Na2Li2B2O5 in P1 by PBE+D3(BJ) (remark: doubtful: it includes the strain energy of another functional's geometry) => E_mix (ref. Na4B2O5 and Li4B2O5, both C2/c) 13.51 meV per atom